First-principles data

the reaction Ta(CH3CH(CH2)CH3)Cl4* → Ta(CH3C(CH2)CH3)Cl4* + H* on Al-terminated Al3Ta(110) by r2SCAN+rVV10//rev-vdW-DF2 (remark: this method puts whole depositions too far uphill) → ΔE of reaction with adsorbates at infinite separation 0.78 eV
otherwise bare InP(001)-(2×4) with surface heterodimers, reaction Cl* + H* → HCl(g) (recombinative desorption) at the two atoms of one dimer (In-Cl and P-H), 2.77 nm² cell by r2SCAN+rVV10 (remark: not checked against measurements) → reaction energy to the separated products 1.59 eV
Cu (111), bare, reaction C4H10N* + H2O → BuNH2 + OH* at a full inhibitor layer of butylamine (bound by BuNH2 → C4H10N* + ½ H2; 6.1 per nm²), 1.48 nm² cell by optB88-vdW//r2SCAN+rVV10 (remark: r2SCAN+rVV10 missed its lab check on layers' densities and losses) → energy change of reaction from isolated reactants to adsorbed products -0.32 eV, reaction energy between isolated reactants and isolated products 0.50 eV, by-product desorption energy 0.82 eV
α-cristobalite SiO$_2$(101) slab terminated with F at an areal density of 4.9 nm⁻², etch step (*O)3SiF + ClF3(g) → (*O)2SiF2 + *OClF2 (ClF3 breaking the Si-O back bond), 1.63 nm² cell by HSE06-D3(BJ)//r2SCAN+rVV10 (remark: not checked against measurements; other bonds change too) → ΔE (separated reactants → product) 0.47 eV
clean Si(001)-(2×1), reaction GeH4(g) → GeH3* + H* (dissociative adsorption; GeH3 goes to the Ge atom and H to the Si atom) at neighbouring atoms of two dimers in one row (bare Si and bare Ge), 2.36 nm² cell by HSE06-D3(BJ)//r2SCAN+rVV10 (remark: not checked against measurements; a state with two lone dangling bonds may have a lower, spin-polarized form) → reaction energy ΔE, separated reactants → product -1.96 eV
dissociation step BN(a) → B(a) + N(a) on CsCl-type RuSi(110) terminated by both Ru and Si by optB88-vdW//rev-vdW-DF2 (remark: not checked against measurements; the surface itself rearranges) → ΔE of reaction with adsorbates at infinite separation 1.11 eV
dissociation of adsorbed SiH$_2$F$_2$ into SiH$_2$F* and F* on Si-terminated NiSi$_2$(111) by r2SCAN+rVV10//rev-vdW-DF2 (remark: not checked against measurements) → ΔE of reaction with adsorbates at infinite separation -0.72 eV
monoclinic ZrO$_2$($\bar{1}$11), hydroxylated (4.5 bridging OH per nm²), reaction [C2H5O]* + HfCl4 → Cl* + [C2H5O]HfCl3 at a full inhibitor layer of ethanol (bound by EtOH + OH* → C2H5O* + H2O; 4.5 per nm²), less one molecule per cell,, 1.33 nm² cell by HSE06-D3(BJ)//r2SCAN+rVV10 (remark: not checked against measurements) → reaction energy between isolated reactants and isolated products -0.25 eV